Computed values

We ran MACE-MPA-0 (machine-learned potential) on the (010) surface of VMoO5 (Cm, monoclinic) (9.3 Å thin film) and found that its surface energy is 0.5 J/m².
We ran hybrid DFT (HSE06) on the (100) surface of Rb2AuCuTe2 (C2/m, monoclinic) (8.0 Å thin film) and found that its surface energy is 0.1 J/m².
We ran optB88-vdW on the (001) surface of Pt2Pd8Sn (C2/m) (17.8 Å film) (remark: doubtful: it includes the strain energy of another functional's geometry) and found that its surface energy is 2.1 J/m².
When the (100) surface of LaPtGe3 (P2/m, monoclinic) (12.7 Å thin film) is calculated with DFT (r2SCAN), the surface energy is 1.1 J/m².
We ran MACE-MPA-0 (machine-learned potential) on the (110) surface of Heusler VNi2Al (10.1 Å thin film) and found that its surface energy is 1.8 J/m².
When the (010) surface of Ca3Ni2Sn4 (C2/m) (4.6 Å film) is calculated with DFT (r2SCAN), the surface energy is 0.9 J/m².
We ran PET-MAD-S 1.6 (machine-learned potential) on the (0001) surface of Ca2Pd6Sn (P-3m1) (17.9 Å film) and found that its surface energy is 1.1 J/m².
When the (001) surface of LuSn2 (Cmcm, orthorhombic) (6.4 Å thin film) is calculated with hybrid DFT (HSE06) (remark: doubtful: it includes the strain energy of another functional's geometry), the surface energy is 1.0 J/m².
When the (001) surface of Ir8Al (I4/mmm, tetragonal) (3.8 Å thin film) is calculated with DFT (r2SCAN), the surface energy is 2.9 J/m².
When the (001) surface of MgScZn3 (Cmcm, orthorhombic) (8.7 Å thin film) is calculated with DFT-PBEsol, the surface energy is 1.4 J/m².
When the (110) surface of ScPt2Si (Cmcm) (3.4 Å film) is calculated with DFT-PBEsol, the surface energy is 1.7 J/m².
When the (11-20) surface of MgCu2In (P63/mmc, hexagonal) (10.9 Å thin film) is calculated with hybrid DFT (HSE06) (remark: doubtful: it includes the strain energy of another functional's geometry), the surface energy is 1.1 J/m².
When the (001) surface of Y5Ir2 (C2/c) (10.6 Å film) is calculated with DFT-PBEsol, the surface energy is 1.3 J/m².
We ran SevenNet-0 (machine-learned potential) on the (11-20) surface of LaLuO3 (P3m1, trigonal) (5.6 Å thin film) and found that its surface energy is 1.1 J/m².
When the (010) surface of V2Se3 (Cm, monoclinic) (15.5 Å thin film) is calculated with DFT (r2SCAN) (remark: doubtful: the reference from which the result counts may be unsound), the surface energy is -0.6 J/m².
We ran mBEEF on the (100) surface of CaMnSb2 (P4/nmm, tetragonal) (10.7 Å thin film) (remark: not the ground state; doubtful: it includes the strain energy of another functional's geometry) and found that its surface energy is 0.9 J/m².